Simulation summary

[LDA on r2SCAN+rVV10 geometries] isolated slab with 12 metal-atom layers built from bulk ferroelectric Pca21 HfO2 in the (101) orientation, polar axis along c, clean surfaces (remark: not checked against measurements): E(parent bulk) − E(monoclinic P21/c bulk) = 48.6 meV per cation